Calculated properties

Al12NiCu (R-3) | EAM (force field) | θD^el: 433.6 K
Mg2MnSe3 (Imm2) | PBEsol (remark: not the ground state) | θD^el: 223.8 K
Pt4Ni4Nb3Ta (Pmm2) | SevenNet-l3i5 (machine-learned potential) | θD^el: 201.6 K
ZrGeO4 (zirconium orthogermanate) (P4/nbm) | PBEsol | θD^el: 543.1 K